Ti5Si2Bi (Fmmm), As substituting for Si, 1 in 8 by DFT-LDA (remark: doubtful: it includes the strain energy of another functional's geometry) => substitution energy E_sub -0.56 eV
RhPd₁₂Ag₃ (P4/mmm, #123), neutral Pd vacancy (site 2 of 5), 32-atom cell, μ_i = μ_i(pure element) by MACE-MPA-0 (machine-learned potential) => defect formation enthalpy ΔH_f 1.18 eV
Ti2CuAl4 (R3m) by r²SCAN => density of states within about 0.2 eV of the Fermi energy 0.738 states/eV per atom
NaCl-type strontia, Rh-on-Sr substitution, 1/27 substitution by B3PW91 (remark: doubtful: a missing or small moment may come from starting with too little spin, or none) => total magnetization of the cell 1 Bohr magnetons, maximum local spin moment 0.840 Bohr magnetons
TaIr₂Ga(100) slab (I4/mmm, #139), 6.0 Å thick film by r²SCAN => γ_surf 2.79 J/m²
NiAgCu₅ (I4mm, #107), neutral antisite Cu on the Ag sublattice, 35-atom cell, μ_i = μ_i(pure element) by HSE (remark: doubtful: it includes the strain energy of another functional's geometry) => defect formation enthalpy ΔH_f -0.37 eV
LaPdSi (I4₁md, #109) by r²SCAN => unit-cell parameter a 4.280 angstrom, cell length c 14.68 angstrom, crystal density 6.752 g/cc, mean NN distance 2.710 angstrom, separation of the closest pair of atoms 2.457 angstrom
TaNiGe(100) slab (Pnma, #62), 6.2 Å thick film by DFT-LDA => density of states within about 0.2 eV of the Fermi energy 1.042 states/eV per atom
Au5Sn4 (I4/m) by r²SCAN => E_f -0.01 eV/atom
Ba₂AuCuAs₂(11-20) slab (P-6m2, #187), 8.8 Å thick film by HSE => calculated direct gap E_g,dir 1.026 eV
CaIn2Ir4Sn4 (I-42m), (001) surface, 4.8 Å film by optB88-vdW => workfunction 4.62 eV
Sc₂In₃Ga₃N₈ (Cm, #8), neutral N vacancy (site 6 of 8), 32-atom cell, μ_i = μ_i(pure element) by SevenNet-l3i5 (machine-learned potential) => defect formation enthalpy ΔH_f 2.18 eV